Simulation summary

(001)-oriented polar orthorhombic Hf0.5Zr0.5O2 (space group Pca2_1) between short-circuited oxygen-terminated IrO2(100) electrodes, 8 cation planes thick, ordered alloy, rutile IrO2 strained to fit the film, abrupt single-domain model, polarization counted from cubic fluorite, with 1/2 O added for each outermost cation at its top interface, polarized toward the top interface, reached by spontaneous reversal from the opposite polarity, at the interface that the polarization points away from; r2SCAN+rVV10 (remark: not checked against measurements; the film reconstructed here); density of atomic contacts across the interface between film-side O and electrode-side Ir 7.6 per nm²; smallest interatomic separation between film-side O and electrode-side Ir 1.85 Å; mean contact distance between the film's oxygen and the electrode's iridium atoms 1.94 Å; density of atomic contacts across the interface between film-side Hf and electrode-side O 5.0 per nm²; smallest interatomic separation between film-side Hf and electrode-side O 2.15 Å; mean contact distance between the film's hafnium and the electrode's oxygen atoms 2.37 Å
a shorted capacitor of polar (Pca21) Hf0.5Zr0.5O2 (111) between Ir(111) electrodes, 6 cation planes thick, ordered alloy, fcc Ir strained to fit the film, abrupt single-domain model, polarization counted from cubic fluorite, with 1/2 F added for each outermost cation at its top interface, polarized toward the top interface, at the interface that the polarization points toward; r2SCAN+rVV10 (remark: not checked against measurements; the film reconstructed here); density of atomic contacts across the interface between film-side O and electrode-side Ir 8.8 per nm²; smallest interatomic separation between film-side O and electrode-side Ir 2.01 Å; mean contact distance between the film's oxygen and the electrode's iridium atoms 2.15 Å; density of atomic contacts across the interface between film-side F and electrode-side Ir 2.2 per nm²; smallest interatomic separation between film-side F and electrode-side Ir 2.24 Å; mean contact distance between the film's fluorine and the electrode's iridium atoms 2.24 Å